Computed values

Mn segregated to the coincidence interface between Mo(110) and N-terminated wurtzite AlN(000-1), most energetically favourable site, 1 impurity atom per 0.84 nm², cell matching 6:5, misorientation 19.5°, strain on AlN 1.4%/-0.6% | r²SCAN (remark: an idealized interface, with no sites tried inside the AlN) | shortest Mn-N distance from the solute: 2.37 Å | shortest Mn-Mo distance from the solute: 2.68 Å | shortest Mn-Al distance from the solute: 2.76 Å | Bader charge of the Mn solute: 0.51 e | Hirshfeld magnetic moment of the Mn solute: 3.62 μB | Voronoi volume of the Mn solute: 15.0 Å³
Mn substituting for Si at the coincidence interface of tetragonal MoSi2(110) with N-terminated TiN(111), most stable site, one solute atom per 0.71 nm², matched at 4:9 surface cells, rotated by 0.1°, TiN strained by 0.9% and 0.6% | r²SCAN (remark: an idealized interface, with no sites tried inside the TiN) | shortest Mn-N distance from the solute: 1.98 Å | shortest Mn-Si distance from the solute: 2.39 Å | shortest Mn-Mo distance from the solute: 2.72 Å | Bader charge of the Mn solute: 0.93 e | Hirshfeld magnetic moment of the Mn solute: 3.35 μB | Voronoi volume of the Mn solute: 12.9 Å³